Within PBE0-D3(BJ)//ωB97X-D3(BJ), the reactant complex of the gas-phase oxidative addition Ir(EtCp)(CO) + HCl → IrH(EtCp)Cl(CO) (spin triplet) (remark: not checked against measurements; strong spin-orbit coupling is left out) is found to have an enthalpy minus the summed enthalpies of the isolated reactants, all at 298 K of -29.2 kJ mol⁻¹.

Randomly distributed substitutional F on Mo sites in Mo3Si [Pm-3n] (6.2 defects per 100 lattice sites, i.e. 8% of the Mo sublattice) was studied in PBEsol (remark: many defects may have changed form on relaxing), where its smallest nearest-neighbour separation between fluorine atoms equals 2.07 angstrom, its minimum interatomic distance r_min for F-Si pairs equals 1.76 angstrom, its minimum interatomic distance r_min for F-Mo pairs equals 2.03 angstrom, its smallest nearest-neighbour separation between silicon atoms equals 3.81 angstrom, its minimum interatomic distance r_min for Si-Mo pairs equals 2.48 angstrom and its smallest nearest-neighbour separation between molybdenum atoms equals 2.34 angstrom.

An O atom (bonded to 2 In and 2 Zn; 3.71 Å from the defect) at an O vacancy holding one H (charge -1; as H on metal; the missing O was bonded to 1 Ga and 3 Zn; nearest metals Zn at 1.7 Å, Ga at 2.1 Å, Zn at 2.5 Å, Zn at 2.8 Å and In at 2.8 Å) in amorphous oxide with a metal composition of In:Ga:Zn = 2:1:2 was studied in HSE06 on r²SCAN geometries (remark: such values missed their lab check; a learned potential made the glass; it may ionize in a larger cell; metals trap two of the electrons, and in HSE06 such forms are almost never as stable as charge +1), where its ¹⁷O quadrupolar coupling constant C_Q equals 1.31 MHz.

interstitial H near the interface of amorphous La2O3 on amorphous HfO2 (1.2 Å into the amorphous La2O3 from interface 1, bonded to 1 O at charge +1, bonded to 3 La at charge -1) was studied in HSE06 (remark: one site in one model; a metastable level; includes a wider rearrangement of the stack; the H stays a proton, with its electrons on the stack's own atoms; not converged with the cell's size; this method missed its lab check), where its thermodynamic transition level ε(0/-1) relative to the valence band maximum of amorphous HfO2 equals 2.61 eV and its (0/-1) charge transition level below the CBM of amorphous HfO2 equals 2.95 eV.

the reaction of H3PO4 with Ga(OH)F(H2O)–OGa(OH)2(H2O) (model compound for Ga2O3) that cleaves the Ga–O linkage in aqueous solution (microsolvated by 3 extra waters, 1 mol/L etchant, metal binds the entering ligand first) was studied in PBE0-D3(BJ)/SMD//B3LYP-D4 (remark: this method missed its lab check; the change with temperature is unreliable; the metal has fewer neighbors than in many solids, so may react far more easily than its film; the metal may hold too few waters; ωB97M-V's barriers on metals are below measured ones; forms with a further bridge, which can be much lower, were left out), where its base-10 logarithm of the per-bond Eyring rate in s⁻¹ at 80 °C and an etchant concentration of 1 mol L⁻¹ equals 5.6 and its base-10 logarithm of the per-bond Eyring rate in s⁻¹ at 160 °C and an etchant concentration of 1 mol L⁻¹ equals 6.9.

Hf on In's site next to a vacancy of In in bixbyite In2O3 [Ia-3] (charge -1, spin 1/2, on the In site with 6 O at a mean 2.18 Å and the In site with 6 O at a mean 2.19 Å, about C1 symmetry, nucleus: In with 6 O at 2.10 to 2.27 Å, 2.22 Å from the atom with the most spin) was studied in r²SCAN on HSE06 geometries (remark: this charge is never the stable one), where its integrated spin magnetization in the atom's Voronoi volume equals -0.007 electrons.

Within r2SCAN, Ir diffusion along the (10-11)[1-210] symmetric tilt grain boundary in hcp Ru (remark: this method missed its lab check) is found to have a ΔE_sub of Ir relative to the most stable Ir state there of 0.00 eV and an energy of substitutional Ir paired with an Ru-site vacancy, relative to the lowest-energy Ir state there of 1.88 eV.

Within r²SCAN+rVV10, a loss peak (mostly the symmetric C-H stretch of CH2 bonded to C and N) in the infrared difference spectrum (after less before, reacting groups only, field normal to the surface, 20 cm-1 line width) of the step O-SiH2(NEt2)* + H2O → O-SiH2(OH)* + HNEt2 (earlier: SiH2(NEt2)2 binds at O-H and loses NEt2 as HNEt2) on a-InGaZnO4 with 6.9 surface OH sites per nm² (slab model with a cell area of 1.2 nm²) (remark: not checked against measurements; one small patch, and a learned potential made the glass; the product may have lower forms) is found to have a magnitude of the negative IR difference peak per cell, as the intensity of one line of equal height of 27 km/mol.

A Ga atom (bonded to 4 O and 1 H; to 4 O without the defect; 1.86 Å from the defect) at interstitial H (charge -1; as H on metal; nearest metals In at 1.9 Å, Ga at 1.9 Å, Zn at 2.6 Å, Ga at 2.8 Å and Zn at 3.1 Å) in amorphous oxide with a metal composition of In:Ga:Zn = 1:4:1 was studied in LAK on r²SCAN geometries (remark: such values missed their lab check; a learned potential made the glass; usually not the lowest form at this charge; includes a lasting rearrangement of the glass; the sign means little, as η is near 1), where its C_Q (e²qQ/h) of ⁷¹Ga equals -12.6 MHz.

Within r²SCAN+rVV10, the band of the symmetric Si-H stretch of SiH3 bonded to Si (one mode per cell) at the reacting site after the step Si2H6(g) → Si2H5* + H* (at two neighbouring top atoms (bare Si and bare Si)) on otherwise H-covered Si(111) (1.2 nm² cell) (remark: the product may have lower forms) is found to have an average length of the stretching bonds of 1.486 angstrom and an axial component of the bond's Cartesian interatomic force constant of 16.6 eV/Å².

A Si atom occupying a Ni lattice site in Ni2Al3 [P-3m1] (chemical-potential range limited by precipitation of the pure elements or by vacancies forming spontaneously, without other compounds as competing phases) was studied in r2SCAN (remark: not checked against measurements), where its dissolution energy of Si from bulk Si (Ni-rich) equals 1.73 eV and its dissolution energy of Si from bulk Si (Al-rich) equals 0.13 eV.

Within PBEsol ΔSCF on r²SCAN+rVV10 geometries, a surface Al atom (bonded to 5 O; 3.6 Å below the adsorbate-free surface's top heavy atom) beside intact adsorbed Ti(OiPr)4 on amorphous Al2O3 with 7.2 OH per nm² (coverage 0.45 per nm²) (remark: its lab check passed, but had no case like this; one small patch, and a learned potential made the glass; the surface is metastable, as it has a lower form; its calibration, in a metal, may not carry over; a bond of the surface opens) is found to have an Al 2p3/2 core ionization energy (relative to the vacuum level of the surface with no adsorbate, calibrated using one experimental peak) of 79.05 eV.